Computed values

| Crystal | Space group | System | Functional | Remark | Result |
|---|---|---|---|---|---|
| Ru9Pt | P-6m2, hexagonal | - | DFT-PBEsol | - | density of electronic states g(E) within roughly 0.2 eV on either side of the Fermi level 0.857 states/eV per atom |
| LiZn2GaS4 | I-42m, tetragonal | (100) biaxial strain, ε = -0.8% | hybrid DFT (HSE06) | - | theoretical band gap 3.7 eV |
| L10 AuCu | P4/mmm | +0.8% uniaxial strain along [110] | TPSS | doubtful | average electron speed at the Fermi level 9.523 10⁵ m/s |
| C20H20S2 | P-1 | - | HISS | - | theoretical band gap 3.6 eV |
| IrCoSi | P4/nmm, tetragonal | - | hybrid DFT (HSE06) | doubtful: it includes the strain energy of another functional's geometry | enthalpy of formation -0.3 eV atom⁻¹ |
| Na2TlInCl4 | Imma, orthorhombic | - | hybrid DFT (HSE06) | - | mean atomic volume 28 A^3/atom |
| Nb4W2CoNi | R-3m, rhombohedral | (0001) biaxial strain, ε = -1% | optPBE-vdW | - | density of electronic states g(E) within roughly 0.2 eV on either side of the Fermi level 0.884 states/eV per atom; DOS spin polarization near E_F 18.00 %; maximum spin magnetic moment on a single atom 0.972 Bohr magnetons |
| TaW3Ir2 | Cmmm, orthorhombic | - | MACE-MPA-0 (machine-learned potential) | - | mean atomic volume 16 A^3/atom |
| HfZrTaSe6 | R3 | - | optB88-vdW | doubtful: it includes the strain energy of another functional's geometry | enthalpy of formation -1.2 eV atom⁻¹ |
| TaNbIr6 | P-6m2, hexagonal | - | TPSS | doubtful: it includes the strain energy of another functional's geometry | enthalpy of formation -0.6 eV atom⁻¹ |
| Hg2Cd4S2Te3Se | Cm, monoclinic | at the lattice parameters of Hg2Zn4S2Te3Se | hybrid DFT (HSE06) | doubtful: a control may not isolate what it is meant to, or may not be quite as described | theoretical direct gap E_g,dir 0.465 eV |
| ScCuP2Se6 | P-31c, trigonal | - | r2SCAN+D3(BJ) | - | density ρ 4.644 g cm⁻³; average distance from each atom to its closest neighbor 2.292 angstrom; cell length a 6.334 angstrom; unit-cell edge length c 13.26 angstrom; mean distance d_avg of the 6 nearest atoms from the Cu site 2.695 angstrom |
| SnGe3S4 | Pmmm, orthorhombic | - | DFT-PBEsol | - | mean atomic volume 20 A^3/atom |
| Sn2BiNbO6 | R3, rhombohedral | - | r2SCAN+rVV10 | - | mean atomic volume 18 A^3/atom |
| Zr3Au2In | P4/mmm, tetragonal | +2% axial strain in the [001] direction | MS2 | - | mean atomic volume 20 A^3/atom |
| C15 uranium dialuminide | - | - | hybrid DFT (HSE06) | - | total magnetic moment per atom 1.1 μB per atom |